Relaxed structures from a DFT study of S on As's site at the Ga core of the Frank partial of vacancy type in GaAs (F-43m)

They can include metastable forms and reference structures, such as a clean host or a free molecule. Learned potentials proposed many of the starting structures, and made any amorphous part.

The defect in the dipole's cell (As307Ga308S, charge +1), relaxed in r2SCAN:
616
Lattice="21.3215 -21.2769 -1.8854 20.0624 21.2769 1.9412 0 0 16.0337" pbc="T T T"
As 23.97 -11.874 0.05
Ga 26.29 -11.04 0.028
As 26.295 -8.58 0.033
Ga 28.543 -7.612 0.008
As 33.069 -7.458 0.032
Ga 7.865 -6.637 0.043
As 28.521 -5.198 0.024
Ga 24.02 -4.534 0.042
As 7.916 -4.169 0.031
Ga 30.562 -3.867 0.035
Ga 10.28 -3.616 -0.032
Ga 3.351 -2.957 0.03
As 24.123 -2.093 0.04
Ga 29.538 -1.681 0.041
Ga 26.389 -1.203 0.028
As 3.493 -0.472 0.042
As 37.705 -0.356 0.049
As 19.1 -18.343 0.09
Ga 21.49 -17.579 0.093
As 21.581 -15.117 0.072
Ga 23.94 -14.338 0.059
Ga 16.947 -14.099 0.075
As 17 -11.635 0.07
Ga 19.349 -10.947 0.064
Ga 12.433 -10.4 0.078
As 19.382 -8.497 0.062
As 12.447 -7.947 0.088
Ga 21.706 -7.75 0.052
Ga 14.817 -7.389 0.059
Ga 35.273 -6.267 0.052
As 21.718 -5.302 0.053
As 14.85 -4.959 0.061
Ga 17.195 -4.329 0.066
As 35.279 -3.738 0.051
Ga 37.637 -2.854 0.056
As 17.25 -1.91 0.089
Ga 19.563 -1.174 0.069
Ga 12.706 -0.594 0.095
Ga 14.959 2.117 0.217
As 12.604 1.737 0.871
Ga 9.472 7.565 1.785
As 7.358 6.182 1.938
As 14.092 7.653 1.923
As 9.532 10.024 1.875
As 16.306 11.024 1.949
Ga 11.684 11.329 1.912
Ga 27.458 -14.292 2.034
As 27.473 -11.79 2.039
Ga 29.686 -10.627 2.014
As 29.761 -8.162 2.031
Ga 25.153 -7.768 2.039
Ga 31.892 -6.79 2.039
As 25.155 -5.315 2.042
Ga 27.413 -4.387 2.026
As 31.888 -4.276 2.04
As 4.504 -3.835 2.032
Ga 6.894 -3.165 2.033
Ga 34.053 -2.946 2.049
As 27.734 -1.952 2.036
Ga 23.001 -1.252 2.048
As 7.171 -0.653 2.023
As 34.065 -0.31 2.041
Ga 4.81 0.316 2.021
Ga 31.881 0.982 2.048
As 22.988 1.177 2.046
As 4.966 2.817 2.01
As 32.13 3.472 2.023
Ga 7.375 3.605 2.018
Ga 34.532 4.038 2.013
As 25.306 4.353 2.003
As 18.539 4.523 2.043
Ga 27.634 4.95 2.033
Ga 20.823 5.306 2.026
As 34.648 6.52 2.014
As 27.736 7.369 1.984
As 20.842 7.744 1.991
Ga 30.111 7.877 2.019
Ga 23.151 8.487 1.997
Ga 16.336 8.583 1.962
As 30.126 10.328 1.998
As 23.185 10.927 1.981
Ga 25.523 11.608 1.988
Ga 18.61 11.866 1.963
As 25.563 14.054 1.977
As 18.635 14.322 1.955
Ga 20.974 15.105 1.965
As 21.042 17.564 1.958
As 22.676 -18.408 2.102
Ga 17.929 -17.489 2.089
As 25.116 -15.149 2.066
As 18.059 -15.011 2.079
Ga 20.423 -14.277 2.077
As 20.479 -11.814 2.067
As 13.549 -11.331 2.071
Ga 22.816 -11.045 2.055
Ga 15.903 -10.713 2.074
As 22.843 -8.587 2.053
As 15.925 -8.264 2.074
As 8.96 -7.564 2.054
Ga 18.273 -7.621 2.067
Ga 11.31 -6.961 2.063
As 18.299 -5.185 2.071
As 11.326 -4.479 2.069
Ga 20.613 -4.454 2.06
Ga 13.736 -4.114 2.066
As 20.695 -2.017 2.061
As 13.71 -1.719 2.075
Ga 16.087 -1.076 2.081
Ga 38.947 0.454 2.052
As 16.26 1.315 2.093
Ga 25.29 1.947 2.051
Ga 18.525 2.093 2.063
Ga 13.996 5.26 2.127
As 11.572 4.743 2.536
As 12.748 1.498 3.387
As 10.849 6.881 3.661
Ga 12.897 8.276 3.905
As 12.89 10.709 3.923
As 15.147 14.247 3.944
As 17.5 17.598 3.949
As 19.965 20.876 3.949
Ga 26.275 -11.043 4.044
As 26.282 -8.582 4.046
As 12.451 -7.933 4.044
Ga 28.514 -7.586 4.028
As 33.074 -7.471 4.042
As 28.499 -5.186 4.038
Ga 24.015 -4.55 4.05
Ga 30.557 -3.889 4.044
Ga 3.352 -2.961 4.029
Ga 29.545 -1.707 4.026
As 3.498 -0.477 4
Ga 1.159 0.395 3.996
As 30.54 0.49 4.049
Ga 35.356 0.516 4.039
Ga 15.044 2.111 4.028
As 8.554 2.612 4.046
As 35.602 3.049 4.026
Ga 3.747 3.65 3.996
As 28.75 4.098 4.015
As 21.925 4.452 4.029
Ga 31.132 4.492 4.045
Ga 24.23 5.198 4.04
Ga 17.433 5.346 4.046
As 31.214 6.945 4.022
Ga 33.58 7.489 4.023
As 24.27 7.624 3.997
As 17.438 7.779 3.986
Ga 26.607 8.271 3.987
Ga 19.732 8.588 3.998
As 26.645 10.705 3.979
As 19.747 11.035 3.974
Ga 29.016 11.255 4.001
Ga 15.129 11.769 3.952
Ga 22.071 11.8 3.983
As 22.119 14.255 3.972
Ga 24.472 14.97 3.982
Ga 17.464 15.128 3.957
Ga 19.869 18.399 3.958
As 19.098 -18.343 4.099
Ga 21.489 -17.584 4.105
As 21.578 -15.12 4.084
Ga 23.935 -14.343 4.074
Ga 16.947 -14.103 4.082
As 23.96 -11.878 4.063
As 17.003 -11.639 4.075
Ga 19.35 -10.949 4.072
Ga 12.44 -10.385 4.06
As 19.383 -8.5 4.069
Ga 21.706 -7.757 4.06
Ga 14.817 -7.367 4.084
Ga 7.858 -6.633 4.058
Ga 35.274 -6.268 4.058
As 21.714 -5.312 4.061
As 14.842 -4.931 4.093
Ga 17.193 -4.324 4.076
As 7.901 -4.162 4.062
As 35.28 -3.739 4.051
Ga 37.636 -2.851 4.063
As 24.105 -2.115 4.055
As 17.251 -1.905 4.066
Ga 19.564 -1.167 4.056
Ga 26.368 -1.237 4.051
Ga 12.711 -0.787 4.135
As 37.704 -0.354 4.053
Ga 8.246 0.111 4.148
As 26.398 1.145 4.055
As 19.565 1.264 4.092
Ga 21.862 2.018 4.053
As 15.173 4.504 4.088
Ga 10.27 -3.64 4.176
Ga 11.029 3.091 4.253
As 10.354 -1.222 4.816
Ga 28.616 1.812 4.799
Ga 9.557 7.323 5.786
As 9.597 9.874 5.832
As 7.346 6.145 5.901
As 13.994 7.522 5.939
Ga 11.684 11.307 5.925
Ga 27.492 -14.314 6.047
As 27.487 -11.807 6.036
Ga 29.715 -10.672 5.957
As 29.773 -8.192 6.004
Ga 31.89 -6.79 6.039
Ga 27.41 -4.383 6.047
As 31.89 -4.274 6.048
As 4.469 -3.853 6.041
As 27.749 -1.953 6.047
Ga 4.663 0.337 6.03
Ga 31.94 0.869 6.047
Ga 25.22 1.909 6.046
As 4.949 2.819 6
As 32.153 3.413 6.03
Ga 7.374 3.598 6.018
Ga 34.526 4.027 6.034
As 25.342 4.338 6.025
Ga 27.664 5.061 6.003
Ga 20.815 5.293 6.038
As 34.65 6.513 6.027
As 27.714 7.456 6.005
As 20.858 7.734 5.996
Ga 30.107 7.894 6.017
Ga 16.249 8.514 5.981
Ga 23.166 8.484 6.002
As 30.134 10.343 6.007
As 23.188 10.924 5.987
As 16.282 10.978 5.962
Ga 25.532 11.584 5.992
Ga 18.589 11.843 5.975
As 25.563 14.037 5.987
As 18.626 14.306 5.964
Ga 20.967 15.096 5.972
As 21.041 17.558 5.963
As 22.684 -18.407 6.114
Ga 17.933 -17.488 6.102
As 25.133 -15.15 6.075
As 18.058 -15.009 6.089
Ga 20.42 -14.276 6.086
As 20.477 -11.813 6.077
As 13.539 -11.31 6.077
Ga 22.812 -11.044 6.067
Ga 15.902 -10.725 6.078
As 22.841 -8.586 6.065
As 15.927 -8.282 6.076
Ga 25.15 -7.766 6.052
As 8.975 -7.569 6.06
Ga 18.271 -7.627 6.075
Ga 11.36 -7.087 6.076
As 25.153 -5.314 6.055
As 18.294 -5.192 6.077
As 11.413 -4.661 6.083
Ga 20.607 -4.462 6.066
Ga 13.749 -4.009 6.1
Ga 6.835 -3.167 6.064
Ga 34.07 -2.957 6.056
As 20.664 -2.027 6.068
As 13.86 -1.566 6.142
Ga 22.974 -1.263 6.057
Ga 16.209 -1.033 6.088
As 6.922 -0.638 6.084
As 34.127 -0.338 6.052
Ga 38.954 0.452 6.06
As 22.945 1.164 6.053
As 16.062 1.369 6.134
Ga 18.393 2.109 6.081
As 18.515 4.535 6.067
Ga 13.9 5.074 6.075
As 12.111 3.429 6.386
As 10.384 -1.186 7.342
Ga 28.616 1.83 7.273
As 10.704 6.86 7.842
Ga 12.829 8.199 7.935
As 12.873 10.661 7.935
Ga 26.288 -11.044 8.045
As 26.292 -8.585 8.05
Ga 28.539 -7.619 8.025
As 33.069 -7.459 8.049
As 28.513 -5.209 8.04
As 7.916 -4.17 8.048
Ga 10.28 -3.616 7.985
Ga 3.351 -2.957 8.046
Ga 26.368 -1.227 8.039
Ga 8.333 0.207 7.963
Ga 1.156 0.397 8.035
As 30.532 0.501 8.042
As 26.405 1.154 8.036
As 8.585 2.82 8.045
As 35.613 3.046 8.038
Ga 3.765 3.651 8.005
As 28.737 4.13 7.996
As 21.925 4.449 8.039
Ga 31.125 4.491 8.013
Ga 24.224 5.196 8.011
As 31.214 6.946 8.015
Ga 33.575 7.504 8.022
As 24.269 7.623 8.01
As 17.449 7.778 7.981
Ga 26.605 8.279 8.024
Ga 19.741 8.583 7.991
As 26.64 10.708 8.008
As 19.749 11.03 7.98
Ga 29.011 11.256 8.008
Ga 15.108 11.754 7.957
Ga 22.072 11.793 7.989
As 15.141 14.241 7.952
As 22.11 14.246 7.98
Ga 24.46 14.954 7.987
Ga 17.461 15.126 7.963
As 17.502 17.599 7.956
Ga 19.875 18.402 7.965
As 19.988 20.879 7.956
As 19.096 -18.343 8.11
Ga 21.487 -17.58 8.112
As 21.58 -15.118 8.089
Ga 23.938 -14.339 8.077
Ga 16.948 -14.098 8.093
As 23.968 -11.876 8.067
As 17.002 -11.634 8.086
Ga 19.349 -10.948 8.081
Ga 12.434 -10.396 8.092
As 19.381 -8.498 8.079
As 12.449 -7.943 8.105
Ga 21.703 -7.755 8.069
Ga 14.818 -7.387 8.075
Ga 7.865 -6.638 8.059
Ga 35.272 -6.266 8.069
As 21.711 -5.31 8.07
As 14.851 -4.956 8.078
Ga 24.012 -4.547 8.058
Ga 17.197 -4.327 8.084
Ga 30.557 -3.888 8.052
As 35.279 -3.738 8.068
Ga 37.637 -2.853 8.073
As 24.107 -2.112 8.056
As 17.25 -1.909 8.106
Ga 29.548 -1.702 8.053
Ga 19.564 -1.174 8.086
Ga 12.706 -0.594 8.111
As 3.493 -0.472 8.059
As 37.706 -0.356 8.067
Ga 35.358 0.514 8.064
As 19.572 1.257 8.055
Ga 21.867 2.015 8.058
As 15.118 4.52 8.117
Ga 17.394 5.348 8.079
Ga 14.961 2.116 8.234
Ga 10.73 4.353 8.16
As 12.606 1.737 8.887
Ga 9.471 7.565 9.802
As 14.093 7.653 9.94
As 9.531 10.025 9.892
Ga 11.684 11.328 9.929
Ga 29.686 -10.627 10.032
As 29.76 -8.163 10.049
Ga 27.411 -4.391 10.045
As 4.504 -3.835 10.048
As 27.73 -1.958 10.048
As 7.171 -0.653 10.04
Ga 4.81 0.317 10.037
Ga 31.874 0.996 10.049
Ga 25.3 1.953 10.049
As 4.965 2.818 10.026
As 32.155 3.48 10.032
Ga 7.374 3.605 10.034
Ga 34.542 4.037 10.038
As 25.302 4.36 10.035
Ga 27.637 4.947 10.013
Ga 20.831 5.304 10.043
As 7.358 6.182 9.955
As 34.652 6.522 10.027
As 27.727 7.372 10.015
As 20.846 7.742 10.009
Ga 30.105 7.878 10.015
Ga 23.157 8.483 10.01
Ga 16.337 8.583 9.978
As 30.127 10.33 10.013
As 23.188 10.924 9.998
As 16.306 11.024 9.966
Ga 25.527 11.6 10.005
Ga 18.61 11.866 9.979
As 25.564 14.048 9.995
As 18.635 14.322 9.971
Ga 20.975 15.105 9.982
As 21.042 17.564 9.975
As 22.676 -18.408 10.119
Ga 17.929 -17.489 10.115
As 25.116 -15.149 10.084
As 18.059 -15.011 10.098
Ga 20.423 -14.278 10.095
Ga 27.458 -14.292 10.051
As 20.478 -11.815 10.085
As 27.473 -11.79 10.057
As 13.55 -11.329 10.086
Ga 22.815 -11.047 10.073
Ga 15.904 -10.712 10.089
As 22.842 -8.588 10.071
As 15.925 -8.263 10.091
Ga 25.152 -7.77 10.057
As 8.96 -7.564 10.071
Ga 18.273 -7.621 10.084
Ga 11.31 -6.961 10.08
Ga 31.892 -6.791 10.057
As 25.153 -5.318 10.059
As 18.298 -5.185 10.088
As 11.326 -4.479 10.087
Ga 20.612 -4.455 10.077
As 31.89 -4.278 10.057
Ga 13.736 -4.114 10.084
Ga 6.894 -3.165 10.05
Ga 34.053 -2.941 10.064
As 20.693 -2.018 10.079
As 13.71 -1.719 10.092
Ga 22.999 -1.251 10.064
Ga 16.088 -1.076 10.098
As 34.06 -0.306 10.059
Ga 38.946 0.454 10.069
As 22.996 1.177 10.063
As 16.261 1.315 10.111
Ga 18.527 2.093 10.08
As 18.544 4.522 10.062
Ga 13.997 5.26 10.143
As 11.572 4.743 10.552
As 12.748 1.498 11.403
As 10.849 6.881 11.678
Ga 12.896 8.277 11.922
As 12.89 10.71 11.94
Ga 28.515 -7.584 12.045
Ga 3.352 -2.96 12.045
Ga 29.536 -1.703 12.034
As 3.498 -0.476 12.017
Ga 1.159 0.396 12.013
Ga 15.044 2.111 12.045
Ga 3.747 3.65 12.013
As 28.75 4.132 12.043
Ga 31.139 4.501 12.04
As 31.216 6.952 12.025
Ga 33.583 7.491 12.032
As 24.271 7.624 12.019
As 17.438 7.779 12.003
Ga 26.609 8.269 12.002
Ga 19.732 8.588 12.012
As 26.646 10.703 12.007
As 19.747 11.035 11.991
Ga 29.016 11.255 12.013
Ga 15.129 11.769 11.968
Ga 22.071 11.8 11.998
As 15.147 14.247 11.96
As 22.119 14.255 11.988
Ga 24.472 14.97 11.998
Ga 17.464 15.128 11.973
As 17.5 17.598 11.966
Ga 19.869 18.399 11.974
As 19.964 20.876 11.966
As 19.101 -18.344 12.119
Ga 21.491 -17.583 12.123
As 21.579 -15.12 12.102
Ga 23.936 -14.343 12.091
Ga 16.945 -14.105 12.1
As 23.961 -11.878 12.08
As 16.999 -11.642 12.092
Ga 19.348 -10.95 12.09
Ga 26.275 -11.042 12.062
Ga 12.439 -10.39 12.075
As 26.283 -8.581 12.064
As 19.381 -8.501 12.087
As 12.449 -7.937 12.062
Ga 21.705 -7.757 12.077
As 33.074 -7.47 12.06
Ga 14.815 -7.37 12.101
Ga 7.858 -6.633 12.075
Ga 35.274 -6.268 12.074
As 21.715 -5.311 12.079
As 28.501 -5.184 12.057
As 14.841 -4.933 12.111
Ga 24.017 -4.548 12.066
Ga 17.192 -4.326 12.094
As 7.901 -4.162 12.079
Ga 30.558 -3.882 12.058
As 35.279 -3.738 12.066
Ga 37.636 -2.851 12.08
As 24.108 -2.112 12.071
As 17.251 -1.907 12.084
Ga 19.564 -1.168 12.074
Ga 26.372 -1.236 12.06
As 37.702 -0.354 12.072
As 30.532 0.498 12.064
Ga 35.352 0.515 12.054
As 26.4 1.149 12.07
As 19.567 1.263 12.11
Ga 21.865 2.017 12.066
As 8.554 2.612 12.062
As 35.6 3.049 12.054
As 15.172 4.504 12.104
As 21.924 4.451 12.057
Ga 24.227 5.198 12.053
Ga 17.433 5.347 12.061
Ga 10.27 -3.64 12.193
Ga 12.711 -0.787 12.152
Ga 8.246 0.111 12.164
Ga 11.029 3.091 12.268
As 10.354 -1.222 12.832
Ga 28.617 1.848 12.777
Ga 9.558 7.323 13.803
As 9.598 9.873 13.849
As 7.347 6.144 13.917
Ga 11.684 11.307 13.942
Ga 29.716 -10.671 13.974
As 29.774 -8.191 14.021
Ga 4.663 0.337 14.047
As 4.95 2.819 14.016
As 32.124 3.408 14.04
Ga 7.375 3.598 14.034
Ga 27.638 5.067 13.989
As 34.645 6.511 14.041
As 13.993 7.522 13.955
As 27.721 7.455 14.045
As 20.854 7.736 14.014
Ga 30.113 7.895 14.018
Ga 16.248 8.515 13.996
Ga 23.161 8.488 14.016
As 30.132 10.342 14.023
As 23.186 10.926 14.005
As 16.281 10.978 13.978
Ga 25.529 11.59 14.01
Ga 18.588 11.844 13.991
As 25.562 14.04 14.005
As 18.625 14.306 13.98
Ga 20.967 15.097 13.988
As 21.041 17.559 13.979
As 22.687 -18.407 14.131
Ga 17.933 -17.487 14.118
As 25.135 -15.15 14.092
As 18.058 -15.009 14.106
Ga 20.42 -14.276 14.103
Ga 27.493 -14.313 14.064
As 20.477 -11.813 14.094
As 27.488 -11.806 14.053
As 13.525 -11.331 14.094
Ga 22.813 -11.042 14.084
Ga 15.891 -10.738 14.096
As 22.842 -8.584 14.082
As 15.92 -8.292 14.093
Ga 25.151 -7.762 14.07
As 8.974 -7.57 14.077
Ga 18.266 -7.632 14.092
Ga 11.36 -7.089 14.093
Ga 31.89 -6.788 14.056
As 25.156 -5.31 14.072
As 18.292 -5.197 14.094
As 11.412 -4.663 14.1
Ga 20.606 -4.463 14.083
Ga 27.413 -4.379 14.066
As 31.888 -4.27 14.064
Ga 13.748 -4.01 14.117
As 4.468 -3.85 14.058
Ga 6.835 -3.167 14.08
Ga 34.068 -2.96 14.072
As 20.665 -2.028 14.086
As 27.751 -1.946 14.064
Ga 22.976 -1.264 14.073
Ga 16.208 -1.034 14.105
As 6.923 -0.637 14.1
As 34.121 -0.339 14.069
Ga 38.955 0.452 14.076
Ga 31.931 0.861 14.065
As 22.944 1.163 14.071
Ga 25.221 1.897 14.064
Ga 18.391 2.109 14.096
Ga 34.516 4.028 14.06
As 25.335 4.327 14.059
As 18.51 4.535 14.086
Ga 13.898 5.074 14.09
Ga 20.807 5.295 14.056
As 13.859 -1.567 14.159
As 16.06 1.369 14.151
As 12.11 3.429 14.401
Ga 28.618 1.855 15.253
As 10.384 -1.186 15.359
As 10.705 6.859 15.859
Ga 8.333 0.207 15.98
Ga 3.767 3.651 16.022
S 28.727 4.153 15.998
Ga 31.134 4.483 16.031
Ga 24.212 5.205 16.032
As 31.18 6.931 16.034
Ga 33.563 7.478 16.04
As 24.262 7.629 16.028
As 17.446 7.779 15.998
Ga 12.829 8.198 15.952
Ga 26.594 8.287 16.046
Ga 19.737 8.586 16.008
As 12.874 10.66 15.952
As 26.639 10.714 16.026
As 19.747 11.032 15.996
Ga 29.011 11.254 16.026
Ga 15.109 11.754 15.973
Ga 22.069 11.796 16.006
As 15.141 14.241 15.968
As 22.109 14.248 15.996
Ga 24.458 14.959 16.003
Ga 17.461 15.126 15.98
As 17.502 17.599 15.972
Ga 19.875 18.402 15.982
As 19.989 20.879 15.973
Ga 1.157 0.397 16.052
As 30.521 0.537 16.071
Ga 35.357 0.512 16.079
As 26.417 1.191 16.066
As 19.569 1.257 16.071
Ga 21.864 2.015 16.074
As 8.585 2.82 16.062
As 35.61 3.044 16.055
As 21.919 4.449 16.056
As 15.113 4.52 16.134
Ga 17.388 5.349 16.096
Ga 10.731 4.352 16.177
